Formula, Space group, Theory, Zr 4d orbital occupancy per atom, VBM-referenced center of mass of the occupied Zr 4d partial DOS [eV], N 2p orbital occupancy per atom, VBM-referenced center of mass of the occupied N 2p partial DOS [eV]
BaLaZrN3, "P21/m, no. 11", DFT (r2SCAN), 2.2, -2.69, 4.2, -1.85